Computed values

According to r2SCAN+D4, AsTeI [C2/m, #12] has a ⁷⁵As NQR frequency of 44.0 MHz.